Simulation summary

With PBEsol, we obtain for C15 LaNi₂ in Fd-3m a bulk elastic modulus of 117 GPa. Calculations on trigonal Au₂CuIn in P3m1 with PET-OMAD-S (machine-learned potential) yield a bulk elastic modulus of 119 GPa.